Calculated properties

| compound | space group | theory | result |
|---|---|---|---|
| P-Cu$_{2}$MoS$_{4}$ | - | r²SCAN+rVV10 and r²SCAN | stiffness coefficient c$_{11}$ 123 GPa; stiffness coefficient c$_{12}$ 14.0 GPa; stiffness coefficient c$_{13}$ 8.7 GPa; stiffness coefficient c$_{33}$ 28.2 GPa; stiffness coefficient c$_{44}$ 9.4 GPa; stiffness coefficient c$_{66}$ 21.2 GPa |
| SrTiGe$_{2}$O$_{7}$ | C2 | r²SCAN | stiffness coefficient c$_{44}$ 78.9 GPa; stiffness coefficient c$_{55}$ 79.9 GPa; stiffness coefficient c$_{66}$ 53.0 GPa; stiffness coefficient c$_{15}$ 7.7 GPa; stiffness coefficient c$_{25}$ 32.2 GPa; stiffness coefficient c$_{35}$ 17.9 GPa |
| Ba$_{3}$As$_{4}$ | Fdd2 | r²SCAN+rVV10 and r²SCAN | stiffness coefficient c$_{44}$ 19.4 GPa; stiffness coefficient c$_{55}$ 16.5 GPa; stiffness coefficient c$_{66}$ 24.4 GPa |
| AlPO$_{4}$ | C2 | r²SCAN | stiffness coefficient c$_{44}$ 9.6 GPa; stiffness coefficient c$_{55}$ 35.6 GPa; stiffness coefficient c$_{66}$ 24.3 GPa; stiffness coefficient c$_{15}$ -10.6 GPa; stiffness coefficient c$_{25}$ 5.9 GPa; stiffness coefficient c$_{35}$ -4.7 GPa |
| Ag2HgGeTe2S2 | C2 | r²SCAN+rVV10 and r²SCAN | stiffness coefficient c$_{46}$ 1.8 GPa |
| CaSb$_{2}$S$_{4}$ | C2 | r²SCAN+rVV10 and r²SCAN | stiffness coefficient c$_{11}$ 55.3 GPa; stiffness coefficient c$_{12}$ 8.7 GPa; stiffness coefficient c$_{13}$ 27.8 GPa; stiffness coefficient c$_{22}$ 49.0 GPa; stiffness coefficient c$_{23}$ 16.2 GPa; stiffness coefficient c$_{33}$ 66.1 GPa |
| BeCdGe$_{2}$As$_{4}$ | I$\bar{4}$ | r²SCAN | stiffness coefficient c$_{16}$ 0.4 GPa |
| SrLaMnTaO$_{6}$ | Pc | r²SCAN+U and HSE06 | stiffness coefficient c$_{11}$ 246 GPa; stiffness coefficient c$_{12}$ 108 GPa; stiffness coefficient c$_{13}$ 115 GPa; stiffness coefficient c$_{22}$ 214 GPa; stiffness coefficient c$_{23}$ 107 GPa; stiffness coefficient c$_{33}$ 227 GPa |
| DyAgSe$_{2}$ | P2$_{1}$2$_{1}$2$_{1}$ | r²SCAN | stiffness coefficient c$_{11}$ 80.8 GPa; stiffness coefficient c$_{12}$ 38.8 GPa; stiffness coefficient c$_{13}$ 44.9 GPa; stiffness coefficient c$_{22}$ 82.5 GPa; stiffness coefficient c$_{23}$ 47.7 GPa; stiffness coefficient c$_{33}$ 99.9 GPa |
| Mg2MnWO6 | R3, #146 | r²SCAN+U and HSE06 | stiffness coefficient c$_{15}$ 4.4 GPa |
| La$_{2}$O$_{2}$(SeO$_{3}$) | Pc | r²SCAN | stiffness coefficient c$_{46}$ -8.7 GPa |
| AlPS$_{4}$ | I222 | r²SCAN+rVV10 and r²SCAN | stiffness coefficient c$_{44}$ 10.0 GPa; stiffness coefficient c$_{55}$ 8.2 GPa; stiffness coefficient c$_{66}$ 2.3 GPa |
| MgCd$_{2}$O$_{3}$ | Cmc2$_{1}$ | r²SCAN | stiffness coefficient c$_{11}$ 158 GPa; stiffness coefficient c$_{12}$ 107 GPa; stiffness coefficient c$_{13}$ 94.3 GPa; stiffness coefficient c$_{22}$ 157 GPa; stiffness coefficient c$_{23}$ 95.1 GPa; stiffness coefficient c$_{33}$ 117 GPa |
| CaB$_{2}$N$_{2}$H$_{10}$ | C2 | r²SCAN+rVV10 and r²SCAN | stiffness coefficient c$_{46}$ -0.7 GPa |
| AgAlSiS$_{4}$ | I$\bar{4}$ | r²SCAN | stiffness coefficient c$_{16}$ -1.6 GPa |
| zinc-blende CdSe | F-43m | r²SCAN+rVV10 and r²SCAN | stiffness coefficient c$_{11}$ 64.7 GPa; stiffness coefficient c$_{12}$ 49.0 GPa; stiffness coefficient c$_{44}$ 21.6 GPa |
| YAl$_{7}$N$_{8}$ | Cm | r²SCAN | stiffness coefficient c$_{46}$ 10.8 GPa |
| BaAg$_{2}$SnSe$_{2}$S$_{2}$ | C2 | r²SCAN+rVV10 and r²SCAN | stiffness coefficient c$_{46}$ -2.6 GPa |
| CoMoTeO6 | P21212 | r²SCAN+U+rVV10 and HSE06 | stiffness coefficient c$_{11}$ 179 GPa; stiffness coefficient c$_{12}$ 82.6 GPa; stiffness coefficient c$_{13}$ 34.8 GPa; stiffness coefficient c$_{22}$ 164 GPa; stiffness coefficient c$_{23}$ 18.0 GPa; stiffness coefficient c$_{33}$ 89.5 GPa |
| RhNbO$_{4}$ | I4$_{1}$md | r²SCAN | stiffness coefficient c$_{11}$ 498 GPa; stiffness coefficient c$_{12}$ 33.2 GPa; stiffness coefficient c$_{13}$ 186 GPa; stiffness coefficient c$_{33}$ 367 GPa; stiffness coefficient c$_{44}$ 90.4 GPa; stiffness coefficient c$_{66}$ 31.9 GPa |
| Ag$_{2}$HgSiSe$_{2}$S$_{2}$ | C2 | r²SCAN | stiffness coefficient c$_{11}$ 64.2 GPa; stiffness coefficient c$_{12}$ 40.0 GPa; stiffness coefficient c$_{13}$ 37.6 GPa; stiffness coefficient c$_{22}$ 60.9 GPa; stiffness coefficient c$_{23}$ 44.1 GPa; stiffness coefficient c$_{33}$ 72.7 GPa |
| SrMg$_{2}$WN$_{4}$ | Pmn2$_{1}$ | r²SCAN | stiffness coefficient c$_{44}$ 33.8 GPa; stiffness coefficient c$_{55}$ 66.6 GPa; stiffness coefficient c$_{66}$ 67.9 GPa |
| Ba3SiO5 | P-43m | r²SCAN | stiffness coefficient c$_{11}$ 114 GPa; stiffness coefficient c$_{12}$ 65.4 GPa; stiffness coefficient c$_{44}$ 37.3 GPa |
| BaMg$_{3}$GeN$_{4}$ | Cm | r²SCAN | stiffness coefficient c$_{11}$ 196 GPa; stiffness coefficient c$_{12}$ 75.9 GPa; stiffness coefficient c$_{13}$ 67.1 GPa; stiffness coefficient c$_{22}$ 222 GPa; stiffness coefficient c$_{23}$ 65.8 GPa; stiffness coefficient c$_{33}$ 190 GPa |
| AgMgGaSe3 | Cm | r²SCAN+rVV10 and r²SCAN | stiffness coefficient c$_{44}$ 19.2 GPa; stiffness coefficient c$_{55}$ 16.8 GPa; stiffness coefficient c$_{66}$ 8.9 GPa; stiffness coefficient c$_{15}$ -0.6 GPa; stiffness coefficient c$_{25}$ -4.2 GPa; stiffness coefficient c$_{35}$ 7.7 GPa |
| MgHg$_{2}$Se$_{2}$S | Cmc2$_{1}$ | r²SCAN+rVV10 and r²SCAN | stiffness coefficient c$_{44}$ 12.1 GPa; stiffness coefficient c$_{55}$ 11.3 GPa; stiffness coefficient c$_{66}$ 13.5 GPa |
| AgIn$_{5}$Se$_{4}$S$_{4}$ | P$\bar{4}$2m | r²SCAN+rVV10 and r²SCAN | stiffness coefficient c$_{11}$ 50.3 GPa; stiffness coefficient c$_{12}$ 35.6 GPa; stiffness coefficient c$_{13}$ 26.0 GPa; stiffness coefficient c$_{33}$ 39.9 GPa; stiffness coefficient c$_{44}$ 18.4 GPa; stiffness coefficient c$_{66}$ 28.7 GPa |
| SrLaON | R3m | r²SCAN | stiffness coefficient c$_{11}$ 190 GPa; stiffness coefficient c$_{12}$ 71.9 GPa; stiffness coefficient c$_{13}$ 60.7 GPa; stiffness coefficient c$_{33}$ 171 GPa; stiffness coefficient c$_{44}$ 47.6 GPa; stiffness coefficient c$_{14}$ -8.8 GPa |
| ZnAl$_{4}$As$_{4}$Se | R3m | r²SCAN | stiffness coefficient c$_{11}$ 138 GPa; stiffness coefficient c$_{12}$ 45.6 GPa; stiffness coefficient c$_{13}$ 37.1 GPa; stiffness coefficient c$_{33}$ 146 GPa; stiffness coefficient c$_{44}$ 36.5 GPa; stiffness coefficient c$_{14}$ -12.4 GPa |
| CuH10C10P2O2I | C2 | r²SCAN+rVV10 and r²SCAN | stiffness coefficient c$_{46}$ -1.9 GPa |
| CoPS | Pca2$_{1}$ | r²SCAN | stiffness coefficient c$_{11}$ 394 GPa; stiffness coefficient c$_{12}$ 40.8 GPa; stiffness coefficient c$_{13}$ 43.3 GPa; stiffness coefficient c$_{22}$ 390 GPa; stiffness coefficient c$_{23}$ 39.3 GPa; stiffness coefficient c$_{33}$ 399 GPa |
| Zn$_{3}$GaRhO$_{6}$ | R3m | r²SCAN | stiffness coefficient c$_{11}$ 278 GPa; stiffness coefficient c$_{12}$ 161 GPa; stiffness coefficient c$_{13}$ 125 GPa; stiffness coefficient c$_{33}$ 282 GPa; stiffness coefficient c$_{44}$ 43.3 GPa; stiffness coefficient c$_{14}$ -2.5 GPa |